Computed values

Within scalar-relativistic r2SCAN, an isolated neutral Mg–Sb atom pair (lowest-energy state found, μ > 0 for Sb(δ+) polarity) is found to have a net electric dipole at a pair distance of 2 Å of -3.98 D, a net electric dipole at a pair distance of 2.2 Å of -4.44 D, a net electric dipole at a pair distance of 2.4 Å of -4.70 D and a net electric dipole at a pair distance of 2.6 Å of -1.05 D.